First-principles data

| Compound | System | Method | Remark | Initial-state part of the O 1s shift (relative to the substrate's own line) [eV] |
|---|---|---|---|---|
| bare α-Al2O3(0001) | O atom (bonded to C; one of 3 alike) of intact adsorbed W(CO)6, coverage 0.73 per nm² | r2SCAN ΔSCF on r2SCAN+rVV10 geometries | its lab check passed, but had no case like this | 5.54 |